Simulation summary

Compound, Functional, Remark, Result
BaMg2As2(0001) (P-3m1)/ZnSe(110) (F-43m), r2SCAN+rVV10 with HSE06 band edges, -, VBO (BaMg2As2 relative to ZnSe) 0.448 eV; CBO (BaMg2As2 relative to ZnSe) -0.320 eV
Nb5Si3(100) (I4/mcm) on top of LiCl(100) (Fm-3m), r2SCAN+rVV10, this method failed a lab check: work of separation, work of interfacial separation 0.876 J m-2
MgCl2(0001) (P-3m1)/NiF2(100) (P42/mnm), r2SCAN+rVV10 with HSE06 band edges, -, VBO (MgCl2 relative to NiF2) 0.289 eV; CBO (MgCl2 relative to NiF2) 1.30 eV
Im-3m W(110) on C2/m AlNbO4(001), r2SCAN+rVV10, -, shortest nearest-neighbour distance across the interface 2.08 Å; interfacial dipole 1.00 eV
BaO(100) (Fm-3m) on top of Ca4P2O(001) (I4/mmm), r2SCAN+rVV10, -, work of interfacial separation 0.867 J m-2; shortest nearest-neighbour distance across the interface 2.30 Å; interfacial dipole -1.84 eV
NbN(100) (Fm-3m) on top of AlN(10-10) (P63mc), r2SCAN+rVV10, -, shortest nearest-neighbour distance across the interface 2.23 Å; interfacial dipole -0.579 eV
NaBr(100) (Fm-3m)/BaHI(001) (P4/nmm), r2SCAN+rVV10 with HSE06 band edges, -, VBO (NaBr relative to BaHI) -1.03 eV; CBO (NaBr relative to BaHI) 0.814 eV
P-3m1 MgCl2(0001) on F-43m CdSe(110), r2SCAN+rVV10, -, work of interfacial separation 0.145 J m-2; shortest nearest-neighbour distance across the interface 3.45 Å; interfacial dipole -0.0984 eV